DFT results

amorphous SiO$_{2}$ with 4.1 OH/nm², band of the bend of OH bonded to Si (mixed with the Si-O stretch of OH bonded to Si; motion of the slab's own bonds; the highest in wavenumber of 4 such; one mode per cell) at the reacting site after the step O-H* + O-MoCl4* → (O)2MoCl3* + HCl (earlier: MoCl5 binds at O-H and loses Cl as HCl), 1.5 nm² cell by DFT (PBEsol) (remark: not checked against measurements; one small patch, and a learned potential made the glass; the product may have lower forms) -> infrared intensity (per cell, field normal to the surface) 49 km/mol
clean AlN(10-10), band of the scissor of NH2 bonded to Al and N (one mode per cell) at the reacting site after the step N2H4(g) → N2H3* + H* (at two bonded surface atoms (bare Al and bare N)), 1.2 nm² cell by r2SCAN+rVV10 (remark: not checked against measurements; the product may have lower forms) -> infrared intensity (per cell, field normal to the surface) 12 km/mol
Si(001)-2×1 surface without adsorbates, band of the Si-H stretch of SiH bonded to three Si (one mode per cell) at the reacting site after the step H2O(g) → OH* + H* (at the two atoms of one dimer (bare Si and bare Si)), 2.4 nm² cell by r2SCAN+rVV10 (remark: not checked against measurements; this method's intensities are noisy on Si and Ge, and weak ones by twofold or more; the product may have lower forms) -> infrared intensity (per cell, field normal to the surface) 14 km/mol
bare monoclinic HfO2(-111), band of the symmetric Si-C stretch of CH3 bonded to Si (one mode per cell) at the reacting site after the step SiMe3(NMe2) → SiMe3* + NMe2*, 1.3 nm² cell by DFT (PBEsol) (remark: not checked against measurements; the product may have lower forms) -> infrared intensity (per cell, field normal to the surface) 0.3 km/mol
NH$_{2}$/NH-terminated β-Si$_{3}$N$_{4}$(0001) (6.0 NH$_{2}$ nm⁻², 6.0 NH nm⁻²), band of the scissor of NH2 bonded to Si (3 modes per cell) at the reacting site before the step N-H* + Si(nPr)Cl3 → N-Si(nPr)Cl2* + HCl, 1.5 nm² cell by DFT (PBEsol) (remark: not checked against measurements) -> infrared intensity (per cell, field normal to the surface) 84 km/mol
otherwise H-passivated (110) surface of Ge, band of the umbrella of GeH3 bonded to Ge (one mode per cell) at the reacting site before the step GeH3* → GeH* + H2(g) (at two bonded surface atoms (Ge-GeH3 and Ge-H)), 1.4 nm² cell by DFT (PBEsol) (remark: not checked against measurements) -> infrared intensity (per cell, field normal to the surface) 71 km/mol
hydroxylated bixbyite-phase In$_{2}$O$_{3}$(111) with 3.4 × 10¹⁴ bridging OH per cm², band of the O-H stretch of weakly hydrogen-bonded OH bonded to three In (the higher in wavenumber of 2 such; one mode per cell) at the reacting site after the step O-H* + HfCl4 → O-HfCl3* + HCl, 1.8 nm² cell by rev-vdW-DF2 (remark: not checked against measurements; noisy force constants; the product may have lower forms) -> infrared intensity (per cell, field normal to the surface) 89 km/mol
hydroxylated (-111) surface of monoclinic ZrO$_{2}$ with 4.5 bridging OH groups per nm², band of the Si-O stretch of O bonded to Si and two Zr (mixed with the skeletal bend at Si bonded to three C and O; one mode per cell) at the reacting site after the step O-H* + SiMe3(NMe2) → O-SiMe3* + HNMe2, 1.3 nm² cell by DFT (PBEsol) (remark: not checked against measurements; the product may have lower forms; rough, from few k-points) -> infrared intensity (per cell, summed over both in-plane directions) 1.7 km/mol
amorphous Al2O3 with 7.2 OH per nm², band of the symmetric Al-O stretch of OH bonded to two Al (mixed with the skeletal bend at Al bonded to five O; one mode per cell), 1.1 nm² cell by rev-vdW-DF2 (remark: not checked against measurements; one small patch, and a learned potential made the glass; less sure, as it couples to atoms that were held) -> infrared intensity (per cell, field normal to the surface) 17 km/mol
hydroxylated (0001)-oriented wurtzite ZnO surface with 5.6 × 10¹⁴ bridging OH/cm², band of the O-H stretch of OH bonded to three Zn (one mode per cell) at the reacting site after the step O-H* + SiMe3(NMe2) → O-SiMe3* + HNMe2, 1.1 nm² cell by DFT (PBEsol) (remark: not checked against measurements; the slab has an unscreened polarization field; the product may have lower forms; rough, from few k-points) -> infrared intensity (per cell, summed over both in-plane directions) 41 km/mol
clean Si0.75Ge0.25(001)-2×1, band of the scissor of SiH2 bonded to Si (mixed with the scissor of SiH2 bonded to two Si; one mode per cell) at the reacting site after the step Si2H6(g) → Si2H5* + H* (at the two atoms of one dimer (bare Si and bare Si)), 2.4 nm² cell by r2SCAN+rVV10 (remark: not checked against measurements; this method's intensities are noisy on Si and Ge, and weak ones by twofold or more; the product may have lower forms) -> infrared intensity (per cell, field normal to the surface) 1.0 km/mol
bare (0001)-oriented Ru, band of the antisymmetric C-H stretch of CH3 bonded to N (the lower in wavenumber of 2 such; 4 modes per cell) at the reacting site after the step Hf(NMe2)4 → Hf(NMe2)3* + NMe2*, 1.0 nm² cell by r2SCAN+rVV10 (remark: not checked against measurements; the product may have lower forms) -> infrared intensity (per cell, field normal to the surface) 22 km/mol
amorphous Ta$_{2}$O$_{5}$ with 4.7 OH/nm², band of the O-H stretch of OH bonded to Ta (3 modes per cell), 1.3 nm² cell by r2SCAN+rVV10 (remark: not checked against measurements; one small patch, and a learned potential made the glass) -> infrared intensity (per cell, field normal to the surface) 180 km/mol
hydroxylated MgO(111), with 13.1 bridging OH per nm², band of the Mo-O stretch of O bonded to three Mg and Mo (mixed with the skeletal bend at Mg bonded to six O; one mode per cell) at the reacting site after the step O-H* + MoO2Cl2 → O-MoO2Cl* + HCl, 0.9 nm² cell by DFT (PBEsol) (remark: not checked against measurements; the product may have lower forms) -> infrared intensity (per cell, field normal to the surface) 57 km/mol
Si$_{0.5}$Ge$_{0.5}$(100)-(2×1) with the single dangling bond of every dimer atom passivated by H, band of the antisymmetric Hf-Cl stretch of Cl bonded to Hf (2 modes per cell) at the reacting site after the step Si-H* + HfCl4 → Si-HfCl3* + HCl, 1.2 nm² cell by r2SCAN+rVV10 (remark: not checked against measurements; this method's intensities are noisy on Si and Ge, and weak ones by twofold or more; one random arrangement of the alloy; the product may have lower forms) -> infrared intensity (per cell, field normal to the surface) 2.4 km/mol